Formula, Space group, System, Theory, Remark, Result
Ca2PbGeTe4, "Cmmm, #65", -, HSE, -, calculated band gap 1.20 eV
Mg2FeF6, "P42/mnm, #136", temperature: 300, r2SCAN+U, without scattering by spins, "maximum directional κL at room temperature from the r2SCAN+U phonon Boltzmann transport equation 11.17 W/mK; κl,avg (300 K, isotopically pure, BTE, r²SCAN+U) 10.45 W/mK; lattice thermal conductivity along the a axis at room temperature from the Boltzmann transport equation with r2SCAN+U 9.94 W/mK; κ_lat,b (300 K, BTE, r²SCAN+U) 9.94 W/mK; phonon thermal conductivity in the c direction at room temperature from the BTE with r2SCAN+U force constants 11.17 W/mK"
ordered Ta0.75Nb0.25, "Pm-3n, #223", (3 1 0) slab, r²SCAN, -, surface energy γ 2.51 J/m2
zircon-type ScVO4, -, "temperature: 300, mass of: Sc, mass: 138.9", "Boltzmann equation in the hybrid HSE06, with Sc's mass set to 138.9", -, "direction-averaged lattice thermal conductivity κ_lat at room temperature from the HSE06 phonon BTE with one element's atomic mass altered 2.67 W/mK; largest eigenvalue of the κl tensor at room temperature (Peierls–Boltzmann equation, HSE06, mass of one species rescaled) 2.71 W/mK; smallest principal value of the HSE06 BTE lattice thermal conductivity tensor at room temperature with the mass of one element artificially altered 2.64 W/mK; HSE06 BTE anisotropy factor of κ_lat (max/min over directions) at room temperature with the mass of one atomic species changed 1.03; HSE06-BTE mean phonon thermal conductivity κph at room temperature with no isotope disorder and the mass of one element substituted 2.67 W/mK; average phonon linewidth-to-frequency ratio at room temperature from the HSE06 Boltzmann transport equation with the mass of one element altered 4.55 %"
Ir3Ge2, "Pnma, #62", -, r²SCAN, -, net spin moment 0.00 μ_B/atom
Ti2Nb2Te, "P4/nmm, #129", -, r2SCAN+rVV10, -, crystal density 6.86 g/cm3; E_compound − E_competing phases 99 meV atom⁻¹; cohesive energy (E_coh) 5.44 eV/atom; DOS at the Fermi level 0.80 per eV per atom
TiNi2Zn, "Fm-3m, #225", -, r²SCAN, -, net spin moment 0.00 μ_B/atom
In4ON3, "P-43m, #215", -, r2SCAN+rVV10, -, atomic volume 15.8 Å3/atom